At the r²SCAN on HSE06 geometries level, a Fe substitutional on Ga paired with a Be interstitial defect in hexagonal GaN (charge +2, spin 5/2, about Cs symmetry, nucleus: Fe with 4 N at 1.95 to 2.10 Å, part of the defect and with the most spin) (remark: transition-metal guests' couplings missed their lab check; the orbital term is left out, and may be large) shows a ⁵⁷Fe Fermi contact coupling of -10.3 MHz and an axial component T of the ⁵⁷Fe hyperfine tensor (A∥ = a_iso + 2T) of -0.20 MHz.